DFT results

According to r2SCAN, olivine ZnTm2S4 has a splitting of the top two valence bands of 0.00 eV.
According to r2SCAN, Rh2SiAs (space group Pmc21, no. 26) (remark: metallic, and in good metals electrons carry most of the heat) has a Pugh's ductility index (B/G) of 2.01, a speed of sound (longitudinal) of 6.02 km s⁻¹, a shear-wave speed c_s of 3.29 km s⁻¹, a mean sound speed of 3.67 km s⁻¹, a Θ_D of 446 K and a minimum lattice thermal conductivity of 1.2 W/mK.